DFT results

## Mg<sub>4</sub>AuSn (I422)
PBEsol results
density of states N(E) averaged over approximately E<sub>F</sub> ± 0.2 eV: 0.410 states/eV per atom
G<sub>H</sub>: 10.47 GPa
VRH Young's modulus: 29.49 GPa
C<sub>11</sub>: 66.32 GPa
C<sub>12</sub>: 55.84 GPa
C<sub>13</sub>: 41.45 GPa